Mg2CoGe2 (C2/m) by r²SCAN → per-atom electron population of the occupied Co(3d) states 8.1, occupied Co 3d band centre relative to EF -1.83 eV, per-atom electron population of the occupied Ge(4s) states 1.6, occupied Ge 4s band centre relative to EF -9.02 eV, per-atom electron population of the occupied Ge(4p) states 3.6, occupied Ge 4p band centre relative to EF -3.41 eV